Calculated properties

crystal  space group  method  bulk modulus [GPa]
VRu6Ir2  #63  DFT-r2SCAN  335
GdGa15As16  I-43m  DFT-r2SCAN  69
Ag2W2O7  #227  r2SCAN+U  185
YOsAl2  #63  DFT-r2SCAN  89
Sr8ScV3O16  #2  r2SCAN+U  132
KNb12C8Se8  P63/mmc  DFT-r2SCAN  61
Ga4Al5Sb9  I-4m2  r2SCAN+rVV10  57
Er4Mg7Ge6  C2/m  DFT-r2SCAN  68